Computed values

compound	symmetry	method	result
tetragonal ZnBeSe$_2$	I-42d	HSE	calculated E$_g$^dir 3.57 eV; ρ 4.83 g/cc; ΔE vs. competing phases 13 meV/atom
tetragonal K$_4$VP$_2$I$_2$	P4$_2$/m	r²SCAN	formation energy from the elements -1.07 eV per atom
CaPtSi	P213	r²SCAN	formation energy from the elements -1.07 eV per atom
rhombohedral Li$_5$BiS$_4$	R-3m	r²SCAN	ρ 3.34 g/cc; ΔE vs. competing phases 18 meV/atom; crystal binding energy relative to isolated atoms 3.43 eV per atom